DFT results

compound; space group; system; method; E_f [eV]
PtPd3Ge4; No. 6; neutral interstitial H atom (H_i), 32-atom cell, from the pure elements; DFT (PBE); 1.0